Computed values

1. triclinic CaSi2O5: DD-RSH-CAM offset of the lowest direct gap above the band gap calculated with DD-RSH-CAM 0.25 eV